Simulation summary

Q: What does MS-B86bl give for Ge4Si3 (R3m) (remark: doubtful: it includes the strain energy of another functional's geometry)?
A: The ΔE_f is 0.02 eV atom⁻¹.